Simulation summary

Sn at the coincidence interface of Cu(111) with two sheets of graphene, one solute atom per 0.66 nm², matched at 12:13 surface cells, rotated by 16.1°, graphene strained by -1.5% and -1.5% | RPBE+D4 (remark: the same calculation in r2SCAN missed its lab check; an idealized interface, with no sites tried inside the graphene) | Rice-Wang change in the work of separation per solute atom (negative if embrittling) (solute on the Cu fracture surface): -0.30 eV